DFT results

r2SCAN+rVV10 predicts that TaMoSe$_2$Te$_2$ (P3m1) ((0001) biaxial strain, ε = +1.6%) has an a of 3.552 Å, a c lattice constant of 13.51 Å, a density of 7.764 g/cm^3, an average nearest-neighbor distance of 2.643 Å, a minimum first-shell distance around Mo of 2.576 Å and a longest center-to-vertex distance in the Mo coordination polyhedron of 2.733 Å.
DFT-PBEsol predicts that B2 PtAl has an a of 3.060 Å, a density of 12.87 g/cm^3 and an average nearest-neighbor distance of 2.650 Å. In the lab, PtAl (P213) shows a density of 12.8 g/cm³ (X-ray).